crystal & case & functional & remark & net number of Rh atoms deposited per unit area per cycle at 300 °C [atoms/nm²] & net number of Si atoms deposited per unit area per cycle at 300 °C [atoms/nm²] & net number of Rh atoms deposited per unit area per cycle at 400 °C [atoms/nm²] & net number of Si atoms deposited per unit area per cycle at 400 °C [atoms/nm²] \\
\hline
thermal ALD of RhSi on Si-terminated MnP-type RhSi(011) (axes b < a < c) from Rh(acac)(CO)2, then SiH4 & doses: 10 Pa for 2 s then 100 Pa for 10 s, with 5 s purges, acac: acetylacetonate & a mean-field microkinetic model on RPBE//rev-vdW-DF2 (worse than guessing on published processes) & this model missed its lab check; growth from the precursor alone may be false; the precursor already loosens a ligand as it lands; the model has no sink for the precursor's carbon, so any that stays limits growth; saturation is unsure, as dense layers rebuild the surface; self-limited growth, with solid SiO2 favoured & 0.18 & 0.25 & 3.2 & 4.3 \\